DFT results

| Crystal | System | Functional | Remark | Activation barrier (from the adsorbed state) [eV] | Reverse barrier (from the adsorbed products) [eV] | Overall barrier (largest rise from any state to a later one, desorption included) [eV] |
|---|---|---|---|---|---|---|
| α-cristobalite SiO2(101) with 4.9 F per nm² | etch step (*O)SiF3 + Cl(g) → *O• + SiClF3(g) (Cl• breaking the last Si-O back bond, from the Si side; once the site has reacted with 2 HF), 1.63 nm² cell | rev-vdW-DF2//r2SCAN+rVV10 | r2SCAN+rVV10 missed its lab check on barriers; semilocal DFT tends to lower or remove radicals' barriers | 1.25 | 0.17 | 1.41 |